ZrSiO4 (space group I41/amd), P on Si's site, charge 0, spin 1/2, about Cs symmetry, nucleus: Si with 4 O at 1.61 to 1.63 Å, 3.67 Å from the atom with the most spin, mean of 2 alike; HSE06 hybrid DFT (remark: this charge is never the stable one); net spin on the atom (in its Voronoi cell): 0.005 electrons; net p spin on the atom (in its PAW sphere): 0.002 electrons; net d spin on the atom (in its PAW sphere): 0.002 electrons
4H-silicon carbide (space group P63mc, #186), complex of substitutional As on the Si site and substitutional Be on the Si site, 4H polytype, charge 0, spin 1/2, on the hexagonal site of Si and the quasi-cubic site of Si, about C1 symmetry, nucleus: As with 4 C at 1.89 to 1.94 Å, part of the defect, 4.51 Å from the atom with the most spin; DD-PBE0 on HSE06 geometries (remark: the isotropic part lacks core polarization); isotropic ⁷⁵As hyperfine coupling a: 0.35 MHz; axial ⁷⁵As hyperfine coupling b (A∥ = a + 2b): 1.33 MHz
amorphous 1:3:2 indium-gallium-zinc oxide, O atom (bonded to 2 In and 1 Ga; 2.81 Å from the defect) at an O vacancy (charge +2; the missing O was bonded to 1 In, 1 Ga and 2 Zn; nearest metals Ga at 2.0 Å, Zn at 2.1 Å, Zn at 2.5 Å, In at 2.7 Å and Ga at 3.5 Å); r2SCAN meta-GGA (remark: such values missed their lab check; a learned potential made the glass; includes a lasting rearrangement of the glass); quadrupole coupling C_Q of ¹⁷O: 4.12 MHz; field-gradient asymmetry η: 0.68
freestanding monolayer h-BN, one impact of a neutral 15 eV Ar atom, vertical incidence, aimed 0.1 Å from the highest B, line passing 0.10 Å from an B and 1.38 Å from an N, both at z = 0 (the top), slab 0 K, depth below the host's top atom, negative above; r2SCAN molecular dynamics (remark: one trajectory, not a mean); kinetic energy of the slab (at 91.5 fs): 8.34 eV; kinetic energy of the slab (at 121.1 fs): 7.77 eV; kinetic energy of the slab (at 163 fs): 6.40 eV
the gas-phase ligand exchange TaH3I2 + AlH3 → TaH4I + AlH2I; collision-limit rate theory on ωB97M-V//ωB97X-D3(BJ) (remark: not checked against measurements; no saddle was found, and the real rate may be far lower; one step's saddle wasn't found in DFT; the pair may be trapped as a complex); log10 of an upper bound on the rate constant in cm³ molecule⁻¹ s⁻¹ (100 °C, high-pressure limit): -13.6; log10 of an upper bound on the rate constant in cm³ molecule⁻¹ s⁻¹ (200 °C, high-pressure limit): -12.5; log10 of an upper bound on the rate constant in cm³ molecule⁻¹ s⁻¹ (300 °C, high-pressure limit): -11.7; log10 of an upper bound on the rate constant in cm³ molecule⁻¹ s⁻¹ (400 °C, high-pressure limit): -11.2
an N dangling bond (backed by two Si and one Ga) with added F near the interface of Si3N4 on the polar faces of Al0.25Ga0.75N, 1.1 Å into the amorphous Si3N4 from interface 1, the metal face, (0001), of Al0.25Ga0.75N against Si3N4; HSE06 hybrid DFT (remark: one site in one model; a metastable level; a lower structure may be missing; the passivant doesn't stay bonded at the defect; the defect moves or rebonds away from this site; the carrier is trapped on other atoms nearby; this method missed its lab check); transition level above valence band of Al0.25Ga0.75N (+1/-1): 1.07 eV
α-cristobalite SiO2(101) surface with 4.9 single silanol groups per nm², gain peak (mostly the O-H stretch of hydrogen-bonded OH bonded to Si) in the infrared difference spectrum (after less before, reacting groups only, field normal to the surface, 20 cm-1 line width) of the step Zn-O-H* + Hf(NMe2)4 → Zn-O-Hf(NMe2)3* + HNMe2 (earlier: ZnMe2 binds at O-H and loses Me as CH4, then H2O replaces the grafted group's Me with OH, releasing CH4), lateral cell size 1.6 nm²; r2SCAN+rVV10 (remark: not checked against measurements; the product may have lower forms); infrared intensity gained (per cell, as that of one line of the same height): 820 km/mol
wurtzite AlN (space group P63mc), Pt on Al's site, charge +1, spin 1, about C3v symmetry, nucleus: Al with 4 N at 1.88 to 1.90 Å, 5.39 Å from the atom with the most spin, mean of 3 alike; DD-PBE0 on HSE06 geometries; quadrupole coupling eQVzz/h of ²⁷Al: 1.90 MHz; net spin on the atom (in its Voronoi cell): -0.001 electrons
regular O atom near the interface of SiO2 on the polar faces of 4H-SiC, 2.5 Å into the amorphous SiO2 from interface 2, the C face, (000-1), of 4H-SiC against SiO2, total charge +1, reaction: H in a bond of the channel → H on the interface's O; HSE06 hybrid DFT (remark: one path at one site in one model; the bonds that change differ from those named; may include a change elsewhere in the stack; not checked against measurements); forward barrier: 1.65 eV; reverse barrier: 1.86 eV; reaction energy (final less initial state): -0.21 eV
Al(acac)(CH3)2 → Al(acac)(CH3) + CH3, all adsorbed on Ru(10-11), acac: acetylacetonate; RPBE//rev-vdW-DF2 (remark: this method puts whole depositions too far uphill); reaction energy (each species adsorbed separately): -0.65 eV
elementary step CH3NC(CH3)(O)NCH2* + * → CH3NC(CH3)O* + CH2N* on Co(0001); r2SCAN+rVV10//rev-vdW-DF2 (remark: the same calculation in rev-vdW-DF2 missed its lab check); activation barrier from the adsorbed reactant: 0.49 eV
chd* → cyclo[CH2CHCHCHCHCH]* + H* over molybdenum (110) precovered with 2.7 CH2CHCH2 adsorbates per nm², 1.12 nm² cell, chd: 1,3-cyclohexadiene; harmonic transition-state theory on r2SCAN+rVV10//rev-vdW-DF2 (remark: the same calculation in rev-vdW-DF2 missed its lab check on clean surfaces' barriers; the layer rearranges into a higher form than its reference, and a lower one may exist; any barrier to entering the layer is left out; may be too fast, as any rise to the separated fragments isn't counted); log10 of the reaction probability per collision from the gas (300 °C, if the layer doesn't block it): 0.0
hydroxylated m-HfO2(-111) with 2.3 terminal and 2.3 bridging OH per nm², reaction O-H* + AlHMe2 → O-AlMe2* + H2 (first ligand exchange), periodic cell with a 1.31 nm² cross section; r2SCAN+rVV10 (remark: this method missed its lab check on barriers); activation barrier (from the adsorbed state): 0.89 eV; transition-state energy (relative to the separated reactants): -1.88 eV; reverse barrier (from the adsorbed products): 1.37 eV
hafnon (hafnium orthosilicate), Pd in an interstitial position; r2SCAN meta-GGA (remark: the spin is unsure; a lower state may be missing); unpaired electrons (charge +4): 0.0; unpaired electrons (charge +3): 1; unpaired electrons (charge +1): 1; unpaired electrons (charge 0): 0.0; unpaired electrons (charge -2): 0.0; unpaired electrons (charge -4): 0.0
the reaction ScCp3* → ScCp2* + (Cp)* on Al/Sc-terminated Al3Sc(111) precovered with 15.3 Al per nm², 2.03 nm² cell; harmonic transition-state theory on rev-vdW-DF2 (remark: this method missed its lab check on clean surfaces' barriers; the surface itself rearranges; the layer rearranges into a higher form than its reference, and a lower one may exist; only an estimate, as no saddle converged; may be too fast, as any rise to the separated fragments isn't counted); log10 of the forward rate constant in s⁻¹ (200 °C): 6.3; log10 of the forward rate constant in s⁻¹ (300 °C): 7.3; log10 of the forward rate constant in s⁻¹ (400 °C): 8.0; log10 of the reaction probability per collision from the gas (300 °C): -0.6
hydroxylated rutile SnO2(110), with 4.7 terminal OH and 4.7 bridging OH per nm², reaction O-H* + SnMe4 → O-SnMe3* + CH4 (first ligand exchange), 1.29 nm² cell; r2SCAN+rVV10 (remark: sensitive to the slab's thickness); zero-point correction to the activation barrier (from the adsorbed state): -0.15 eV; zero-point correction to the transition-state energy (relative to the separated reactants): -0.15 eV; zero-point correction to the adsorption energy before reaction: 0.00 eV; zero-point correction to the reaction energy (from the separated reactants to the separated products): -0.06 eV
pre-reaction complex for the gas-phase abstraction reaction TiI4 + GeH3 → TiI3 + GeH3I, total electron spin 1/2; PBE0-D3(BJ)//ωB97X-D3(BJ) (remark: not checked against measurements); enthalpy at 298 K relative to the separated reactants: -8.4 kJ/mol
hexagonal molybdenum phosphide (MoP) (space group P-6m2, #187), self-supporting film (orientation (11-20), thickness 1.13 nm), slab of 7 atomic layers, ordered F adlayer (5.6 atoms/nm²) on the top surface; RPBE on rescaled r2SCAN geometries (remark: functionals differ widely on its moments); largest atomic magnetic moment: 0.00 μB
amorphous indium-gallium oxide (2:1 In:Ga), Ga atom (bonded to 5 O; 2.40 Å from the defect) at interstitial H (charge -1; as a hydroxyl; nearest metals Ga at 2.4 Å, In at 2.5 Å, In at 2.7 Å, In at 2.9 Å and In at 3.0 Å); LAK on r2SCAN geometries (remark: such values missed their lab check; a learned potential made the glass; the structure isn't a minimum in HSE06; it may ionize in a larger cell; metals trap two of the electrons, and in HSE06 such forms are almost never as stable as charge +1); quadrupole coupling C_Q of ⁷¹Ga: 13.1 MHz
amorphous 3:2:1 indium-gallium-zinc oxide, O atom (bonded to 1 In and 2 Ga at 1.89 to 2.14 Å), quenched, defect-free, sample ID 3; r2SCAN with semicore states (remark: such values missed their lab check; a learned potential made the glass); quadrupole coupling C_Q of ¹⁷O: 4.28 MHz
aqueous reaction between the F⁻ anion and SiF3-C(SiH3)3 (a cluster analogue of SiC or SiCO) that breaks the Si–C linkage, microsolvated by 3 extra waters, 1 mol/L etchant, associative route; r2SCAN-D4/SMD//B3LYP-D4 (remark: this method missed its lab check; rough, as its top isn't a saddle); Gibbs energy barrier at 25 °C (largest rise from the reactants or any minimum reached first): 81.4 kJ/mol; log10 of the Eyring rate per bond in s⁻¹ (25 °C, 1 mol/L of etchant): -1.5
diffusion of the Al self-interstitial along the Σ3 (112)[1-10] symmetric tilt grain boundary in CsCl-type RhAl; RPBE (remark: not checked against measurements); segregation energy from the same defect in bulk RhAl (negative if bound): -2.46 eV
an extra Ni atom in amorphous sp²-bonded BN, charge +2, mean over cells' lowest sites; r2SCAN meta-GGA (remark: this method missed its lab check; the glass is a bond-switching model); distance from Ni to its nearest atom: 1.95 Å
amorphous gallium-zinc oxide (2:1 Ga:Zn), O atom (of a hydroxyl; neighbours Ga at 1.88 Å (which has 5 O), Zn at 1.90 Å (4 O); H at 0.989 Å; 0.99 Å from the defect) at interstitial H (charge +1; as a hydroxyl; nearest metals Ga at 2.4 Å, Zn at 2.5 Å, Zn at 2.6 Å, Ga at 2.7 Å and Ga at 3.0 Å), smeared by 1 eV, energy axis anchored to the peak position measured for ZnO; r2SCAN with a full core hole (remark: not checked against measurements; a learned potential made the glass; includes a lasting rearrangement of the glass); peak cross-section of the O K-edge absorption (1st of 2 peaks): 1.28 Mb; peak cross-section of the O K-edge absorption (2nd of 2 peaks): 0.82 Mb